DFT results

When monoclinic Ba2Pd2Zn3 (space group C2/m, no. 12) is calculated with r²SCAN, the principal component of the electric field gradient at the barium site is -13.5 ×10²¹ V/m², the ηQ(Ba) is 0.39, the Ba quadrupolar coupling magnitude is 77.1 MHz, the position of the highest-frequency peak in the barium NQR spectrum is 39.5 MHz, the principal component of the electric field gradient at the palladium site is 12.6 ×10²¹ V/m² and the ηQ(Pd) is 0.64.
When Sc3AgAl (space group Cmcm) is calculated with r²SCAN, the logarithmic volume derivative of the magnetic moment is -0.42 and the bulk modulus (K) is 75.3 GPa.
When Sn5Se7 (space group C2/m) is calculated with r²SCAN+rVV10, the plasma frequency ωp is 1.41 eV, the r.m.s. Fermi speed is 3.45 ×10⁵ m/s, the ρλ is 94.8 ×10⁻¹⁶ Ω m², the plasma frequency along the direction where it is lowest is 0.73 eV, the maximum plasma frequency is 2.16 eV and the product of resistivity and electron mean free path along the most favourable axis is 44.9 ×10⁻¹⁶ Ω m².
We ran r²SCAN on tetragonal YbHf2H7 (space group I4mm, no. 107) and found that its calculated energy band gap is 0.00 eV.
When monoclinic NaGd(SO4)2 (space group P21/m, no. 11) is calculated with r²SCAN, the effective valence band density of states (300 K) is 6.9e+20 cm⁻³, the VB1–VB2 splitting in the spin channel of the VBM is 0.00 eV and the separation of the valence-band edges of the two spin channels is 0.01 eV.
We ran r²SCAN on BaPd (space group P63/mmc) and found that its L* is 69, its a* value is 2, its CIELAB yellow-blue coordinate b* is 6 and its metric chroma C*ab is 7.
When rhombohedral C15H24CrN3 (space group R3, no. 146) is calculated with r²SCAN+rVV10 shifted to the HSE06 gap, the long-wavelength limit of the optical refractive index n∞ is 1.70, the high-frequency dielectric constant ε∞ is 2.88, the n(589 nm) is 1.73, the Δn(λ → ∞) is 0.035, the birefringence at 589 nm is 0.039 and the V-number is 35.
We ran r²SCAN on Ta3MoCo2 (space group Fmm2) and found that its partial DOS of Ta 5d states at EF per eV and Ta atom is 0.71, its partial DOS of Mo 4d states at EF per eV and Mo atom is 0.82 and its partial DOS of Co 3d states at EF per eV and Co atom is 0.51.